formula  symmetry  case  functional  remark  result
beta-N<sub>4</sub>Si<sub>3</sub>  -  H–Ti complex (H<sub>i</sub>–Ti<sub>Si</sub>), in the q = +1 charge state  r2SCAN  such values missed their lab check  initial-state N 1s BE shift vs. pristine bulk (one atom, 2.9 Å from defect center) 0.65 eV; initial-state N 1s BE shift vs. pristine bulk (one atom, 3.3 Å from defect center) 0.64 eV; initial-state N 1s BE shift vs. pristine bulk (one atom, 3.5 Å from defect center) 0.69 eV
GaN  -  vacancy–Ge complex (V<sub>Ga</sub>–Ge<sub>Ga</sub>), in the q = -2 charge state  r2SCAN  such values missed their lab check  initial-state N 1s BE shift vs. pristine bulk (one atom, 1.2 Å from defect center) -1.52 eV; initial-state N 1s BE shift vs. pristine bulk (one atom, 2.1 Å from defect center) -0.24 eV; initial-state N 1s BE shift vs. pristine bulk (one atom, 2.6 Å from defect center) -2.20 eV; initial-state N 1s BE shift vs. pristine bulk (one atom, 2.7 Å from defect center) -2.21 eV; average change in nitrogen 1s binding energy from its perfect-crystal value for 2 atoms 3.1 Å from the defect center (initial-state approximation) -0.10 eV; initial-state N 1s BE shift vs. pristine bulk (one atom, 3.5 Å from defect center) -2.21 eV
sinoite (N<sub>2</sub>OSi<sub>2</sub>)  -  H–P complex (H<sub>i</sub>–P<sub>Si</sub>), in the q = -2 charge state  r2SCAN  such values missed their lab check  initial-state N 1s core-level binding-energy shift relative to the perfect crystal (single atom 1.7 Å from the defect center, lower value of the 2 inequivalent sites at that distance) -1.94 eV; initial-state ΔE<sub>B</sub>(N 1s) w.r.t. perfect crystal (one atom at r = 1.7 Å from defect center, higher-valued of 2 site types at this r) -1.55 eV; initial-state N 1s BE shift vs. pristine bulk (one atom, 1.8 Å from defect center) -1.81 eV; initial-state O 1s BE shift vs. pristine bulk (one atom, 2.1 Å from defect center) -4.03 eV; initial-state Si 2p BE shift vs. pristine bulk (one atom, 2.7 Å from defect center) -1.42 eV; initial-state Si 2p core-level binding-energy shift relative to the perfect crystal (single atom 2.9 Å from the defect center, lower value of the 2 inequivalent sites at that distance) -1.81 eV
h-BN  P6<sub>3</sub>/mmc  C at the N position, experimental lattice constants, q = -1  r2SCAN  such values missed their lab check  average change in nitrogen 1s binding energy from its perfect-crystal value for 6 atoms 2.5 Å from the defect center (initial-state approximation) -1.25 eV; initial-state N 1s BE shift vs. pristine bulk (one atom, 3.6 Å from defect center) -0.63 eV
AlN  -  N–S complex (N<sub>i</sub>–S<sub>N</sub>), in the q = 0 charge state  r2SCAN  such values missed their lab check  average change in nitrogen 1s binding energy from its perfect-crystal value for 2 atoms 3.9 Å from the defect center (initial-state approximation) -0.50 eV; initial-state N 1s BE shift vs. pristine bulk (one atom, 4.4 Å from defect center) 0.77 eV